Computed values

Calculations on the Hf_Si-Mg_Si associate in beta-Si3N4 (minimum-energy configuration at every charge state) with hybrid DFT (HSE06) (remark: the supercell may bias an open shell's anisotropy; not checked against measurements) yield a change in formation energy at a hydrostatic volume change of -1.5% (charge -1, Fermi level at the valence band top) of 474 meV, a change in formation energy at a hydrostatic volume change of +1.5% (charge -1, Fermi level at the valence band top) of -474 meV, a change in formation energy at -2% biaxial strain in the (001) plane (charge -1, Fermi level at the valence band top) of 780 meV, a change in formation energy at +2% biaxial strain in the (001) plane (charge -1, Fermi level at the valence band top) of -918 meV, a change in formation energy at -1% strain under uniaxial stress along [100] in the most favourable orientation (charge -1, Fermi level at the valence band top) of -9 meV and a change in formation energy at +1% strain under uniaxial stress along [100] in the most favourable orientation (charge -1, Fermi level at the valence band top) of -287 meV.
Calculations on Sn grain-boundary diffusion in the (10-12)[1-210] symmetric tilt GB of HCP Ru with DFT (PBEsol) (remark: the same calculation in r2SCAN missed its lab check) yield a segregation energy from its most stable site in bulk Ru (negative if bound) of -0.55 eV.